DFT results

wurtzite aluminum nitride, N vacancy hopping, q=+3 by CCSD(T) embedded in RPA+ (remark: not checked against measurements) → migration barrier (one hop, over the second shortest distance, 3.11 Å) 3.05 eV
BaCuIn2 in Cmcm, neutral Ba vacancy, Ba-rich by r²SCAN → unrelaxed formation energy 2.76 eV, change of net moment 0.0 μB